PBEsol+DMFT predicts that Sc₂FeZnC in C2/m has a largest paramagnetic-state d-shell local moment at long times of 0.210 μ_B, a highest instantaneous on-site magnetic moment of the d electrons of 1.776 μ_B and a ratio of the quasiparticle effective mass to the band mass of 1.260.
hybrid DFT (HSE06) predicts that Pb₂SeO₄F₂ in C2/c has a calculated widest gap in the density of states around EF of 4.890 eV and a calculated HOMO-LUMO gap of 4.890 eV.